Simulation summary

Al8 C7 Zr1 (No. 166), T/K = 300 / DFT-r2SCAN / median heat-carrier speed in the most thermally conductive direction: 3.2 km/s / median relaxation time of heat-carrying phonons along the highest-κ direction: 6.5 ps